r²SCAN predicts that a Zn atom (bonded to 4 O; 3.25 Å from the defect) at interstitial H (charge -1; as a hydroxyl; nearest metals Zn at 2.7 Å, In at 2.8 Å, Ga at 2.8 Å, In at 3.0 Å and Zn at 3.1 Å) in amorphous InGaZnO4 of low density (5.24 g/cm³) (remark: such values missed their lab check; a learned potential made the glass; metals trap two of the electrons, and in HSE06 such forms are almost never as stable as charge +1; includes a lasting rearrangement of the glass; the sign means little, as η is near 1) has a zinc-67 quadrupolar coupling C_Q of -11.2 MHz and an electric field gradient asymmetry parameter of 0.96.